Crystal, Space group, Case, Theory, Theoretical bandgap energy [eV], experimental value
CuRuRhNiAl4, Pmm2, -, PBEsol, 0.00, -
CoAg2Cu, P2/m, -, PBEsol, 0.00, -
BaTiO2S, P4/mmm, under 7.5 GPa pressure, GW (G0W0@PBE), 1.54, -
rutile NiF2, P42/mnm, -, HSE06, 5.93, band gap = 9.0 eV
Ta2NbN3, Imm2, Imm2 order with 50% unlike pairs, r²SCAN, 0.00, -
gallium phosphide, -, -, PBE, 1.58, band gap = 2.26 eV (approximate)
TaCo, P-6m2, -, LDA, 0.00, -
aluminum nitride, -, +0.75% (0001) biaxial strain, GW (G0W0@PBE), 5.68, "unstrained AlN (2H, P63mc): band gap = 6.2 eV (300 K)"